{"formula": "aqueous oxidation of the Si-As bond of SiH2(OH)-AsH2 (a cluster model of arsenic-doped silicon) by H2O2", "case": "with 3 extra water molecules treated explicitly, 1 mol L⁻¹ etchant, oxidation via a multistep mechanism", "xc": "LC-ωPBE-D3(BJ)/SMD//B3LYP-D4", "remark": "this method missed its lab check; the change with temperature is unreliable", "common logarithm of the transition-state theory (TST) rate per bond per second in 1 molar etchant at 80 °C": -5.6}
{"formula": "aqueous cleavage of the Ge-Ge bond of Ge(GeH3)(OH)2-GeH3 (a cluster model of germanium) by HF with H3O⁺", "case": "explicit solvation by 3 extra waters, 1 molar etchant in preassociated form, associative channel", "xc": "ωB97M-V/C-PCM//B3LYP-D4", "remark": "this method missed its lab check; the change with temperature is unreliable; ωB97M-V's barriers for Ge and SiGe are far above those from measured etch rates", "common logarithm of the transition-state theory (TST) rate per bond per second with 1 molar pre-associated etchant at 80 °C": -12.8}
{"formula": "GeH(SiH₃)₂-H + OH⁻ (aqueous Ge-H cleavage, SiGe cluster model)", "case": "3 additional explicit water molecules, 1 M etchant, direct pathway without adduct formation", "xc": "DLPNO-CCSD(T)/CBS//B3LYP-D4 plus ωB97M-V/SMD solvation", "remark": "this method missed its lab check; the change with temperature is unreliable; ωB97M-V's barriers for Ge and SiGe are far above those from measured etch rates", "common logarithm of the transition-state theory (TST) rate per bond per second in 1 molar etchant at 80 °C": -9.1}
{"formula": "the aqueous cleavage of the Si-Sn bond of SiF3-SnH3 (a cluster model of SiGeSn) by HF", "case": "3 further explicit waters, etchant at 1 mol/L, associative path", "xc": "DLPNO-CCSD(T)/CBS//B3LYP-D4 plus ωB97M-V/SMD solvation", "remark": "this method missed its lab check; the change with temperature is unreliable", "common logarithm of the transition-state theory (TST) rate per bond per second in 1 molar etchant at 80 °C": 1.9}
{"formula": "Ge–O bond cleavage in Ge(OH)₂F-OGe(OH)₃ (a cluster model of GeO₂) by HCl in aqueous solution", "case": "explicit solvation by 3 extra waters, 1 molar etchant in preassociated form, associative channel", "xc": "ωB97M-V/C-PCM//B3LYP-D4", "remark": "this method missed its lab check; the change with temperature is unreliable", "common logarithm of the transition-state theory (TST) rate per bond per second with 1 molar pre-associated etchant at 80 °C": 7.8}
{"formula": "aq. H₂O₂ oxidation of Ge(SiH₃)F₂-SiH₃ (Ge-Si bond, SiGe cluster model)", "case": "with 3 extra water molecules treated explicitly, 1 mol L⁻¹ etchant, oxidation via a multistep mechanism", "xc": "r²SCAN-D4/SMD//B3LYP-D4", "remark": "this method missed its lab check; the change with temperature is unreliable; ωB97M-V's barriers for Ge and SiGe are far above those from measured etch rates", "common logarithm of the transition-state theory (TST) rate per bond per second in 1 molar etchant at 80 °C": 4.1}
{"formula": "the aqueous cleavage of the Zr-O bond of Zr(OH)3-OZr(OH)3 (a cluster model of ZrO2) by water (helped by NH3)", "case": "3 further explicit waters, etchant at 1 mol/L, hydrolysis", "xc": "r²SCAN-D4/SMD//B3LYP-D4", "remark": "this method missed its lab check; the change with temperature is unreliable; rough, as its top isn't a saddle; the metal has fewer neighbors than in many solids, so may react far more easily than its film; the metal may hold too few waters; ωB97M-V's barriers on metals are below measured ones; forms with a further bridge, which can be much lower, were left out", "common logarithm of the transition-state theory (TST) rate per bond per second in 1 molar etchant at 80 °C": 7.0}
{"formula": "the aqueous cleavage of the Ge-Ge bond of Ge(GeH3)3-GeH3 (a cluster model of germanium) by F⁻", "case": "3 further explicit waters, etchant at 1 mol/L, direct path with no adduct", "xc": "PBE0-D3(BJ)/SMD//B3LYP-D4", "remark": "this method missed its lab check; the change with temperature is unreliable; ωB97M-V's barriers for Ge and SiGe are far above those from measured etch rates", "common logarithm of the transition-state theory (TST) rate per bond per second in 1 molar etchant at 80 °C": -15.0}
{"formula": "Si–Si bond cleavage in SiH(GeH₃)(SiH₃)-SiH₃ (SiGe cluster model) by H2O in aqueous solution", "case": "direct pathway with no adduct intermediate, in pure water, 3 extra water molecules treated explicitly", "xc": "PBE0-D3(BJ)/SMD//B3LYP-D4", "remark": "this method missed its lab check; the change with temperature is unreliable", "base-10 logarithm of the per-bond Eyring rate (s⁻¹) in neat water at 80 °C": -9.4, "base-10 logarithm of the per-bond Eyring rate (s⁻¹) in neat water at 160 °C": -6.8}
{"formula": "Si–Cl cleavage reaction of SiH₃-Cl with HF₂⁻ in water", "case": "3 added explicit waters, c(etchant) = 1 mol/L, along the associative path", "xc": "ωB97M-V/C-PCM//B3LYP-D4", "remark": "this method missed its lab check; the change with temperature is unreliable; rough, as its top isn't a saddle", "common logarithm of the transition-state theory (TST) rate per bond per second in 1 molar etchant at 80 °C": 7.5}
{"formula": "aqueous oxidation of the Si-Si bond of SiH-Si under the dimer of a nine-atom cage cut from Si(100) and capped with H (a cluster model of silicon) by peracetic acid", "case": "3 additional explicit water molecules, 1 M etchant, single-step oxidation", "xc": "PBE0-D3(BJ)/SMD//B3LYP-D4", "remark": "this method missed its lab check; the change with temperature is unreliable", "common logarithm of the transition-state theory (TST) rate per bond per second in 1 molar etchant at 80 °C": -3.6}
{"formula": "breaking of the silicon-silicon bond in SiH(SiH₃)(OH)-SiH₃ (a molecular model of silicon) by HF under aqueous conditions", "case": "3 added explicit waters, c(etchant) = 1 mol/L, along the associative path", "xc": "r²SCAN-D4/SMD//B3LYP-D4", "remark": "this method missed its lab check; the change with temperature is unreliable", "common logarithm of the transition-state theory (TST) rate per bond per second in 1 molar etchant at 80 °C": -1.3}